DFT results

According to DD-r2SCANH with spin-orbit coupling, BaMgF4 [Cmc21] has a DD-r²SCANH direct–fundamental gap difference Eg,dir − Eg of 0.00 eV.
According to r²SCAN, RaSnO3 [R-3m] has a calculated density of 8.14 g/cm3, an E_hull (compound itself excluded from the hull) of 57 meV atom⁻¹ and an atomization energy per atom of 4.96 eV atom⁻¹.
According to r2SCANh, Mo2O3 [R-3c] has a computed lowest direct bandgap of 0.19 eV and a calculated density of 7.45 g/cm3.
At the r2SCAN's bands fitted to HSE06's (with spin-orbit coupling) level, 2H-SnS2 (temperature: 600, bands: hse06, carriers: holes, doping: 19) shows a band gap used in the calculation (HSE06 with spin-orbit coupling) of 2.31 eV.